DFT results

Task: estimate the r2SCAN on HSE06 geometries result for a substitutional lanthanum impurity at the zirconium site next to a substitutional tantalum impurity at the zirconium site in monoclinic zirconium dioxide (charge +1, spin 1/2, about C1 symmetry, nucleus: Ta with 7 O at 1.90 to 2.33 Å, part of the defect, 2.12 Å from the atom with the most spin) (remark: a lower, rearranged state exists).
Answer: integrated spin magnetization in the atom's Voronoi volume -0.018 electrons

Q: What does r2SCAN give for an In atom (with a share of the trapped electrons; neighbours O at 2.07, 2.11, 2.21 and 2.64 Å; nearest metal In at 2.74 Å; 3.52 Å from the defect) at interstitial H (charge -1; as a hydroxyl; nearest metals Zn at 2.4 Å, Zn at 2.5 Å, Ga at 2.5 Å, In at 2.8 Å and Ga at 3.0 Å) in non-crystalline In–Ga–Zn oxide with [In]:[Ga]:[Zn] = 2:1:3 (remark: a learned potential made the glass; metals trap two of the electrons, and in HSE06 such forms are almost never as stable as charge +1; includes a lasting rearrangement of the glass)?
A: The change in s-orbital occupation in the atomic sphere relative to the same atom in the defect-free structure is 0.13.

Task: estimate the r2SCAN result for diffusion of interstitial lithium in MoN (molybdenum mononitride) (Pnma, orthorhombic) (b < c < a).
Answer: Bader charge of Li in the lowest-energy configuration 0.78 e, μ(Li) in the lowest-energy state 0 μB, defect-induced volume change upon relaxation, lowest-energy state 6.6 Å³, nearest lithium-nitrogen separation in the lowest-energy state 1.74 Å and nearest lithium-molybdenum separation in the lowest-energy state 2.25 Å

Task: estimate the transition-state theory with Eckart tunneling on ωB97M-V//ωB97X-D3(BJ) result for the gas-phase protolysis BBr2NH2 + NH3 → BBr(NH2)2 + HBr (remark: this method missed its lab check on rates).
Answer: log10 rate constant (cm3 molecule-1 s-1, 100 °C, high-P limit) -15.4, log10 rate constant (cm3 molecule-1 s-1, 200 °C, high-P limit) -14.9, log10 rate constant (cm3 molecule-1 s-1, 300 °C, high-P limit) -14.6 and log10 rate constant (cm3 molecule-1 s-1, 400 °C, high-P limit) -14.4

Q: What does PBEsol give for the band of the Si-N stretch of NH2 bonded to Si (mixed with the motion of the slab's own bonds; the higher in wavenumber of 2 such; 2 modes per cell) at the reacting site after the step N-HfCl(NH2)2* + NH3 → N-Hf(NH2)3* + HCl (earlier: HfCl4 binds at N-H and loses Cl as HCl, then NH3 replaces the grafted group's Cl with NH2, releasing HCl (twice)) on β-Si3N4(0001) with 6.0 NH2 and 6.0 NH per nm² (1.5 nm² cell) (remark: such values missed their lab check in r2SCAN+rVV10; the product may have lower forms; less sure, as it couples to atoms that were held)?
A: The intensity-weighted mean harmonic frequency is 835 1/cm.

Task: estimate the r2SCAN+rVV10 result for Sr-doped monoclinic Hf0.75Zr0.25O2 (P21/c) with Sr on 3.12% of cation sites and charge-compensating vacancies on 1.56% of O sites (zero stress, one Hf23Zr8SrO63 special quasirandom structure (SQS)) (remark: not checked against measurements).
Answer: ΔE relative to the polar Pca2_1 phase -28.0 meV per formula unit

Task: estimate the r2SCAN ΔSCF on r2SCAN+rVV10 geometries result for a surface Cu atom (bonded to O; 1.0 Å below the adsorbate-free surface's top heavy atom; one of 3 alike) beside reacted SiH2(NHtBu)2 (split into C8H21N2Si (on Cu and O) and OH (with O from the slab, with no bond to the surface)) on pristine Cu2O(111) (adsorption density 0.81 nm⁻²) (remark: its lab check passed, but had no case like this; another termination may be more stable; the surface is metastable, as it has a lower form; includes a rearrangement of the slab; other products may be lower; less sure for a transition metal in a compound).
Answer: Cu 2p3/2 relative binding energy (substrate line set to zero) 0.14 eV, initial-state Cu 2p3/2 chemical shift referenced to the substrate signal 0.16 eV and ΔBE_final(Cu 2p3/2) vs. substrate peak -0.02 eV

Q: What does HISS give for oxygen vacancy with incorporated hydrogen near the interface between amorphous ZrO2 and the amorphous Al2O3 beneath it (in the amorphous Al2O3, 0.1 Å away from interface 1) (remark: one site in one model; the defect moves or rebonds away from this site; includes a wider rearrangement of the stack; not checked against measurements)?
A: The hydrogen binding energy (positive when bound, relative to the free atom) for a charge-conserving reaction at q = +1 is 2.30 eV.

Task: estimate the r2SCAN result for a substitutional bismuth atom next to a hydrogen interstitial in diamond-cubic germanium (Fd-3m, cubic) (at the experimental lattice parameters, charge state 0).
Answer: Bader charge on a single Ge atom at 0.7 Å from the defect centre 0.24 e, average Bader charge of 3 Ge atoms 2.5 Å from the defect center -0.01 e, average Bader charge of 3 Ge atoms 4.0 Å from the defect center 0.04 e, average Bader charge of 3 Ge atoms 4.3 Å from the defect center -0.04 e, average Bader charge of 3 Ge atoms 4.6 Å from the defect center 0.01 e and Bader charge on a single Ge atom at 4.8 Å from the defect centre 0.00 e

Task: estimate the PBEsol on rescaled r2SCAN geometries result for phosphorus trapped by the aluminum vacancy in TiAl3 (titanium trialuminide) (I4/mmm, tetragonal) (lowest-energy V_Al site, P coordination: 4 Ti + 8 Al, incl. E_f(V_Al), μ_P from P2(g), μ_Al from pure Al) (remark: not checked against measurements).
Answer: dissolution energy neglecting zero-point vibrations -1.84 eV and ΔE_sol (with r2SCAN ZPE correction) -1.82 eV

Task: estimate the RPBE//rev-vdW-DF2 result for the surface reaction H2O2(ad) → OOH(ad) + H(ad) on ethylbenzene-modified Mo(110) (1.7 molecules nm⁻²) (1.75 nm² cell, PhEt: ethylbenzene) (remark: the search may have missed a lower arrangement of the layer; only an estimate, as no saddle converged; a reactant or product has no intact minimum).
Answer: transition-state energy relative to the gas-phase reactant 0.18 eV

Q: What does RPBE give for a Ni monomer on bare TaC(100) (remark: the same calculation in r2SCAN+rVV10 missed its lab check on barriers)?
A: The lowest hopping diffusion barrier is 0.305 eV.

Task: estimate the r2SCAN result for an O atom (bonded to 4 In; 3.03 Å from the defect) at interstitial H (charge +1; as a hydroxyl; nearest metals In at 2.6 Å, In at 2.6 Å, In at 2.6 Å, In at 2.8 Å and In at 3.4 Å) in amorphous In-Zn oxide (In:Zn = 5:1) (remark: such values missed their lab check; a learned potential made the glass; the sign means little, as η is near 1).
Answer: C_Q(¹⁷O) 1.16 MHz and ηQ 0.95

Q: What does r2SCAN give for a substitutional boron atom next to a manganese interstitial in diamond cubic silicon (Fd-3m, cubic) (net spin moment: 5 μB for charge +1, 4 μB for charge 0) (remark: this method missed its lab check)?
A: The (0/1+) CTL above the VBM is 0.37 eV and the (0/1+) CTL below the CBM is 0.41 eV.

Q: What does r2SCAN-D4//ωB97X-D3(BJ) give for the gas-phase protolysis Rh(CH2CHCHCH2)Cp + CH3C(O)OH → Rh(CH2CHCHCH2)(CH3C(O)O) + CpH (remark: the same calculation in ωB97M-V missed its lab check on transition metals' reaction enthalpies)?
A: The ΔH_rxn at 298 K is 89.3 kJ mol⁻¹.

Task: estimate the ωB97X-D3(BJ) result for the reactant complex of the gas-phase insertion MoCp2Cl2 + SiCl2 → Mo(SiCl3)Cp2Cl (spin-zero state).
Answer: entropy difference ΔS vs. free reactants (298 K, 1 bar) -188.5 J/(mol K) and Hirshfeld charge of the first reactant fragment 0.30 e